Computed values

We ran r²SCAN+rVV10 on a Va_Cs^0 center in Au2CsK3Sb2 in No. 6 (periodic cell with 32 atoms) and found that its total spin magnetic moment of the cell is 1 μB and its largest local spin magnetic moment μ_spin is 0.074 μB.